Simulation summary

With DFT-PBEsol, we obtain for a (100) slab of LiLaBi2 [P4/nmm] (9.1-Å-thick slab) a mean distance to the nearest neighbour of 2.925 Å, a distance between the film's outermost nuclei of 6.852 Å and a shortest distance between two atoms of 2.609 Å.
Calculations on Sc3Hf2ZrFeTe2 [Amm2] with MACE-MPA-0 (machine-learned potential) yield an energy of formation of -0.58 eV per atom.
With r2SCAN0, we obtain for MoCr2Ge6 [C222] a calculated widest gap near the Fermi level of 1.758 eV and a calculated gap between filled and empty levels of 1.758 eV.
Calculations on a neutral mercury-on-selenium antisite defect in HgZnSeTe [R3m] (28-atom supercell, referenced to the pure elements) with LAK (remark: doubtful: it includes the strain energy of another functional's geometry) yield a defect formation energy of 3.07 eV.
With DFT-r2SCAN, we obtain for SnHfGeSiO8 [P2] (remark: doubtful: it includes the strain energy of another functional's geometry) an energy of formation of -2.51 eV per atom.
With DFT-PBE, we obtain for HfNbC2 [P4/mmm] a volume of 11.9 Å³ per atom.
With DFT-PBEsol, we obtain for SnPbSi4C3Ge3 [Cm] a volume of 17.2 Å³ per atom.
Calculations on InGaPAs [P3m1] with PBEsol+D3(BJ) yield a calculated gap between filled and empty levels of 0.000 eV.